{"compound": "Sr3BAsO3", "space_group": "P63/mmc", "method": "PET-OMAD-S+D3(BJ) (machine-learned potential)", "bulk elastic modulus [GPa]": 61}
{"compound": "In2Si2S3O3", "space_group": "P1", "method": "SevenNet-0 (machine-learned potential)", "bulk elastic modulus [GPa]": 47}
{"compound": "ordered Cs0.75Rb0.25Br2", "space_group": "Cm", "method": "PBEsol", "bulk elastic modulus [GPa]": 10}
{"compound": "Co4In3Ge", "space_group": "Pmmm", "method": "PBEsol", "bulk elastic modulus [GPa]": 148}
{"compound": "Ba2SrO3", "space_group": "P-3m1", "method": "PET-OMAD-S (machine-learned potential)", "bulk elastic modulus [GPa]": 76}
{"compound": "BaMgBiH", "space_group": "P4/nmm", "method": "PBEsol", "bulk elastic modulus [GPa]": 33}
{"compound": "CaLaAsTe", "space_group": "R3m", "method": "PBEsol", "bulk elastic modulus [GPa]": 52}
{"compound": "Mg2CdZn2Te5", "space_group": "R3m", "method": "PBEsol", "bulk elastic modulus [GPa]": 42}
{"compound": "Ga5N3O3", "space_group": "Pmm2", "method": "MACE-MPA-0 (machine-learned potential)", "bulk elastic modulus [GPa]": 96}
{"compound": "ScInY2N4", "space_group": "C2/m", "method": "HISS", "bulk elastic modulus [GPa]": 196}
{"compound": "Cd4Zn3S7", "space_group": "R3m", "method": "Stillinger-Weber (force field)", "bulk elastic modulus [GPa]": 77}
{"compound": "Li3TaS4", "space_group": "P-43m", "method": "PBEsol", "bulk elastic modulus [GPa]": 12}